Simulation summary

We ran hybrid DFT (HSE06) on a gallium-on-zinc substitution (Ga_Zn) in Ir9 V2 Zn1 in P4/mmm, #123 (substitution level 1/4) and found that its density of states within about 0.4 eV of the Fermi level is 0.524 states/eV per atom.
We ran DFT (r2SCAN) on a neutral Y-on-Mn antisite in YMnCo4 in F-43m (24-atom cell) and found that its density of states within about 0.4 eV of the Fermi level is 0.751 states/eV per atom, its spin polarisation near the Fermi level is -57.38 %, its net spin moment of the cell is 34.49 μB and its largest spin moment on one atom is 3.948 μB.
When La2 P1 Pt8 in Cm, #8 is calculated with SCAN+rVV10, the density of states within about 0.4 eV of the Fermi level is 0.421 states/eV per atom.
When Zn substituting for Pt in PtTe2 in P-3m1 (1 in 9) is calculated with hybrid DFT (HSE06), the density of states within about 0.4 eV of the Fermi level is 0.292 states/eV per atom.
We ran r2SCAN-L on N2 Sc3 Sn2 Zr1 in P3m1, #156 and found that its density of states within about 0.4 eV of the Fermi level is 0.397 states/eV per atom.
When Ca1 Sr5 Zn6 in C2/m, #12 is calculated with DFT (r2SCAN), the density of states within about 0.4 eV of the Fermi level is 0.678 states/eV per atom.
When a gold-on-palladium substitution (Au_Pd) in B2 PdAl in Pm-3m, #221 (substitution level 1/16) is calculated with HSE12s, the density of states within about 0.4 eV of the Fermi level is 0.274 states/eV per atom.
When hexagonal WC is calculated with DFT (r2SCAN), the density of states within about 0.4 eV of the Fermi level is 0.142 states/eV per atom.
When C1 S1 Ti3 in Cmcm, #63 is calculated with MGGAC, the density of states within about 0.4 eV of the Fermi level is 0.424 states/eV per atom.
When neutral antisite hafnium on the zirconium sublattice (Hf_Zr) in Bi2 Ga1 Hf3 Zr3 in P-62m, #189 (27-atom supercell) is calculated with DFT (PBEsol), the density of states within about 0.4 eV of the Fermi level is 0.425 states/eV per atom.
When Co1 Fe1 Sb2 Ti2 in P-4m2, #115 is calculated with r2SCAN+rVV10, the density of states within about 0.4 eV of the Fermi level is 0.364 states/eV per atom, the spin polarisation near the Fermi level is -71.57 % and the largest spin moment on one atom is 1.772 μB.
We ran GAM on a neutral bismuth monovacancy (V_Bi) (12-fold site) in Ba2 Bi5 Ge1 in I4mm, #107 (32-atom supercell) and found that its density of states within about 0.4 eV of the Fermi level is 0.513 states/eV per atom.